Calculated properties

1. surface-fluorinated monoclinic HfO2(001) bearing 7.6 bridging fluorine atoms per square nanometer, N atom (bonded to 3 H, and to Hf of the surface; donating an H bond to O) of intact adsorbed NH3, coverage 0.95 per nm²: r2SCAN ΔSCF on r2SCAN+rVV10 geometries (remark: its lab check passed, but had no case like this; one of several forms of this termination; the surface is metastable, as it has a lower form) N 1s binding energy (referenced to the vacuum level of the adsorbate-free surface, calibrated to one measured line) 406.27 eV